Simulation summary

Crystal, Symmetry, Case, Functional, Remark, Result
"added Cs atom in organosilicate glass (SiCOH), methyl-to-silicon ratio 2:3", -, Fermi level at mid-gap, HSE06 on r2SCAN geometries, not checked against measurements; the glass is a bond-switching model, most stable charge state 1 e
an extra Zn atom in organosilicate glass (SiCOH) with one methyl group to three Si, -, Fermi level at mid-gap, DFT (r2SCAN), not checked against measurements; the glass is a bond-switching model; no lower charge was tried, most stable charge state 0.00 e
interstitial Na in amorphous SrTiO3, -, Fermi level at mid-gap, HSE06 on r2SCAN geometries, not checked against measurements; a learned potential made the glass, most stable charge state 1 e
"added Sr atom in organosilicate glass (SiCOH), methyl-to-silicon ratio 2:3", -, Fermi level at mid-gap, HSE06 on r2SCAN geometries, not checked against measurements; the glass is a bond-switching model, most stable charge state 2 e
cubic GaAs, F-43m, "Si_As at the Ga core of the 90° Shockley partial dislocation, Burgers vector 1/6⟨112⟩, line along ⟨110⟩, glide plane (111), core structure: glide set, with the double-period reconstruction, one defect per 16.0 Å of line", HSE06 on r2SCAN geometries, not checked against measurements, "most stable charge state (at the core, Fermi level at mid-gap) 1 e; most stable charge state (in the bulk, Fermi level at mid-gap) -1 e"
interstitial Ag in a-Si:H with 10 at.% H, -, Fermi level at mid-gap, DFT (r2SCAN), not checked against measurements; a learned potential made the glass; no lower charge was tried, most stable charge state -1 e
an extra Li atom in hydrogenated amorphous carbon (a-C:H) with 36% H, -, Fermi level at mid-gap, r2SCAN+rVV10 on r2SCAN geometries, not checked against measurements; the glass is a bond-switching model; no lower charge was tried; charge or spin leaves the guest in some cells, most stable charge state 0.00 e
Ge, Fd-3m, "Ga on Ge's site at the 90° Shockley partial, Burgers vector 1/6⟨112⟩, line along ⟨110⟩, glide plane (111), core structure: glide set, with the double-period reconstruction, one defect per 16.1 Å of line", HSE06 on r2SCAN geometries, not checked against measurements; an electronic state is unsure, "most stable charge state (at the core, Fermi level at mid-gap) -1 e; most stable charge state (in the bulk, Fermi level at mid-gap) -1 e"
interstitial La atom in sp²-bonded a-BN, -, Fermi level at mid-gap, PBEsol on r2SCAN geometries, not checked against measurements; the glass is a bond-switching model, most stable charge state 1 e
an extra Li atom in amorphous SrTiO3, -, Fermi level at mid-gap, DD-PBE0 on r2SCAN geometries, not checked against measurements; a learned potential made the glass, most stable charge state 1 e
an extra K atom in amorphous InGaZnO4, -, Fermi level at mid-gap, DFT (r2SCAN), not checked against measurements; a learned potential made the glass, most stable charge state 1 e
interstitial Sb in amorphous SiO2, -, Fermi level at mid-gap, r2SCAN+rVV10 on r2SCAN geometries, not checked against measurements; a learned potential made the glass, most stable charge state 0.00 e
one additional Al atom in an amorphous borosilicate network with four B atoms per 15 Si atoms, -, Fermi level at mid-gap, r2SCAN+rVV10 on r2SCAN geometries, not checked against measurements; the glass is a bond-switching model, most stable charge state 1 e
interstitial K in amorphous WO3, -, Fermi level at mid-gap, DD-PBE0 on r2SCAN geometries, not checked against measurements; a learned potential made the glass, most stable charge state 1 e
Si, Fd-3m, "interstitial Cr at the 90° Shockley partial, Burgers vector 1/6⟨112⟩, line along ⟨110⟩, glide plane (111), core structure: glide set, with the double-period reconstruction, one defect per 15.4 Å of line", HSE06 on r2SCAN geometries, not checked against measurements, "most stable charge state (at the core, Fermi level at mid-gap) 1 e; most stable charge state (in the bulk, Fermi level at mid-gap) 1 e"
H-free amorphous silicon oxycarbide (9% C) with one extra Mo atom, -, Fermi level at mid-gap, r2SCAN+rVV10 on r2SCAN geometries, not checked against measurements; the glass is a bond-switching model; no lower charge was tried, most stable charge state 0.00 e
extra Cd atom in fluorosilicate glass (SiOF) with 7% F, -, Fermi level at mid-gap, HSE06 on r2SCAN geometries, not checked against measurements; the glass is a bond-switching model; no lower charge was tried, most stable charge state 0.00 e
Ru dissolved interstitially in a-SiCN:H with 21% H, -, Fermi level at mid-gap, DD-PBE0 on r2SCAN geometries, not checked against measurements; the glass is a bond-switching model; the guest binds to a flaw of the glass in some cells, most stable charge state 0.00 e
interstitial Ag in amorphous SiO2, -, Fermi level at mid-gap, HSE06 on r2SCAN geometries, not checked against measurements; a learned potential made the glass, most stable charge state 1 e
interstitial K in amorphous Zn2SiO4, -, Fermi level at mid-gap, r2SCAN+rVV10 on r2SCAN geometries, not checked against measurements; a learned potential made the glass, most stable charge state 1 e
an extra Li atom in amorphous ZnSnO3, -, Fermi level at mid-gap, DFT (r2SCAN), not checked against measurements; a learned potential made the glass, most stable charge state 1 e
an extra Fe atom in amorphous SiO2, -, Fermi level at mid-gap, r2SCAN+rVV10 on r2SCAN geometries, not checked against measurements; a learned potential made the glass, most stable charge state 1 e
interstitial Cu in amorphous SrTiO3, -, Fermi level at mid-gap, r2SCAN+rVV10 on r2SCAN geometries, not checked against measurements; a learned potential made the glass, most stable charge state 1 e
"added Pb atom in organosilicate glass (SiCOH), methyl-to-silicon ratio 2:3", -, Fermi level at mid-gap, HSE06 on r2SCAN geometries, not checked against measurements; the glass is a bond-switching model; a higher charge may be more stable, most stable charge state 1 e
one Tl interstitial in carbon-doped oxide (SiCOH) with one in four bridges being CH2, -, Fermi level at mid-gap, DD-PBE0 on r2SCAN geometries, not checked against measurements; the glass is a bond-switching model, most stable charge state 1 e
an extra Na atom in amorphous La2O3, -, Fermi level at mid-gap, PBEsol on r2SCAN geometries, not checked against measurements; a learned potential made the glass, most stable charge state 1 e
hexagonal SiC, P63mc, "interstitial H at the core of the basal 90° Shockley partial dislocation with Si core atoms, 4H polytype, Burgers vector 1/3⟨1-100⟩, line along ⟨11-20⟩, glide plane (0001), core structure: glide set, with the double-period reconstruction, one defect per 12.3 Å of line", HSE06 on r2SCAN geometries, not checked against measurements, "most stable charge state (at the core, Fermi level at mid-gap) 1 e; most stable charge state (in the bulk, Fermi level at mid-gap) 1 e; transition level above the bulk valence band (+1/-1, at the core) 2.09 eV; transition level above the bulk valence band (+1/-1, in the bulk) 1.77 eV"
interstitial Cu atom in a-SiO2 with an OH:Si ratio of 1:6, -, Fermi level at mid-gap, r2SCAN+rVV10 on r2SCAN geometries, not checked against measurements; the glass is a bond-switching model, most stable charge state 1 e
interstitial Ru in amorphous Hf2Si2O5N2, -, Fermi level at mid-gap, DD-PBE0 on r2SCAN geometries, not checked against measurements; a learned potential made the glass, most stable charge state 1 e
"added Al atom in borophosphosilicate glass, 3 B + 2 P per 14 Si", -, Fermi level at mid-gap, DFT (r2SCAN), not checked against measurements; the glass is a bond-switching model, most stable charge state 1 e
interstitial Li in amorphous Si2N2O, -, Fermi level at mid-gap, r2SCAN+rVV10 on r2SCAN geometries, not checked against measurements; a learned potential made the glass; the guest binds to a flaw of the glass in some cells, most stable charge state 1 e
one Cu atom incorporated in the a-SiC:H network with 42% H, -, Fermi level at mid-gap, r2SCAN+rVV10 on r2SCAN geometries, not checked against measurements; the glass is a bond-switching model; no lower charge was tried, most stable charge state -1 e